Computed values

| crystal | case | method | remark | dopant segregation energy ΔE_seg from the middle of the film (negative when favoured) [eV per N] |
|---|---|---|---|---|
| slab model of the orthorhombic Pca21 ZrO2 (010) surface (free-standing, 6 cation layers) | polar axis c, 2×1 cell, bare, doped with 2 N for O and 1 O vacancy per 54 Å² cell, dopants in the outermost cation layer | PBEsol on r2SCAN+rVV10 geometries | the same calculation in r2SCAN+rVV10 missed its lab check; includes a rearrangement of a face with the dopants in the middle | -0.057 |